DFT results

With MACE-MPA-0 (machine-learned potential), we obtain for NbW3S8 in No. 194 (remark: doubtful: it includes the strain energy of another functional's geometry) a formation energy of -0.82 eV/atom.